First-principles data

| compound | space group | case | theory | remark | substitution energy E_sub [eV] |
|---|---|---|---|---|---|
| hexagonal NbWSe2Te2 | P-6m2 | substitutional Ta on the W site, site fraction 1/4 | vdW-DF-C09 | doubtful: it includes the strain energy of another functional's geometry | -0.74 |
| triclinic ordered SnS1.75Se0.25 | P1 | substitutional Br on the S site (site 4 of 7), site fraction 1/14 | PBE+D3(BJ) | - | -0.03 |
| fluorite-type Al2Cu | Fm-3m | substitutional Zn on the Al site, site fraction 1/16 | DFT (r2SCAN) | doubtful | 0.54 |
| triclinic PbSnSe2 | P1 | substitutional Au on the Pb site (site 1 of 3), site fraction 1/6 | DFT-PBE | doubtful: it includes the strain energy of another functional's geometry | 1.65 |
| GeSb2S2Te2 | R3m | Sn substituting for Ge, 1 in 4 | DFT (LDA) | - | -0.29 |
| tetragonal K2MnV2O7 | P-421m | substitutional Zr on the vanadium site, site fraction 1/4 | DFT (LDA) | doubtful: it includes the strain energy of another functional's geometry | -0.69 |
| ZrNCl | R-3m | O substituting for Cl, 1 in 8 | DFT (LDA) | doubtful: it includes the strain energy of another functional's geometry | 0.97 |
| cubic ordered Mg2Sn0.5Si0.5O4 | F-43m | substitutional Ga on the Mg site, site fraction 1/8 | PBEsol+D3(BJ) | doubtful: it includes the strain energy of another functional's geometry | 3.69 |
| trigonal ordered GaTe0.25Se0.25S0.5 | P3m1 | substitutional Bi on the Te site, site fraction 1/4 | SevenNet-0+D3(BJ) (machine-learned potential) | - | 0.79 |
| Ta2NbWMo2 | Cmm2 | Hf substituting for Nb, 1 in 4 | r²SCAN+D3(BJ)-ATM | doubtful: it includes the strain energy of another functional's geometry | 0.57 |
| hexagonal Ti7Nb3Si6 | P-62m | substitutional Zr on the Ti site (15-fold site), site fraction 1/14 | DFT (r2SCAN) | - | -0.24 |
| rhombohedral Al4C3 | - | substitutional Hg on the Al site (site 1 of 2), site fraction 1/16 | r²SCAN+D3(BJ) | doubtful: it includes the strain energy of another functional's geometry | 5.80 |
| GaAlAsSb | P3m1 | Te substituting for Sb, under -2% of biaxial strain in the (0001) plane (on the ordered crystal's own axes), 1 in 9 | DFT-PBE | doubtful: it includes the strain energy of another functional's geometry | 0.05 |
| trigonal In2GaTe2Se | P3m1 | substitutional Si on the Ga site, site fraction 1/4 | DFT-PBEsol | - | 0.91 |
| PtCuAl4 | I422 | Sn substituting for Al, 1 in 16 | DFT-PBEsol | doubtful: it includes the strain energy of another functional's geometry | 0.49 |
| Na2CuP | Cmcm | Se substituting for P, 1 in 8 | AM05 | doubtful: it includes the strain energy of another functional's geometry | -0.36 |
| orthorhombic HfSnS4 | Imma | substitutional Al on the Sn site, site fraction 1/4 | PET-OMat-S+D3(BJ) (machine-learned potential) | - | -0.80 |
| trigonal TaSi4C5 | P3m1 | substitutional B on the C site (site 3 of 5), site fraction 1/20 | PET-OMAD-S (machine-learned potential) | - | 1.12 |
| orthorhombic ReAl6 | Cmcm | substitutional Sn on the Al site (site 2 of 3), site fraction 1/24 | DFT (r2SCAN) | doubtful: it includes the strain energy of another functional's geometry | 1.16 |
| HfZrS3Se | P3m1 | As substituting for S (site 1 of 3), 1 in 12 | DFT (LDA) | doubtful: it includes the strain energy of another functional's geometry | 2.62 |
| tetragonal ordered Sc0.5In0.5N | P4/mmm | substitutional O on the N site (next to 2 In and 4 Sc), site fraction 1/16 | DFT (LDA) | doubtful: it includes the strain energy of another functional's geometry | -2.48 |
| orthorhombic ordered Zr0.5Ti0.5GeO4 | Immm | substitutional Bi on the Ge site, site fraction 1/6 | DFT-PBE | - | 2.55 |
| orthorhombic MgZnSiO4 | I212121 | substitutional Al on the Zn site, site fraction 1/4 | PET-OMat-S (machine-learned potential) | - | -1.38 |
| rhombohedral MgSnAs2 | R3m | substitutional Cu on the Mg site, site fraction 1/7 | PET-OMAD-S (machine-learned potential) | - | 1.38 |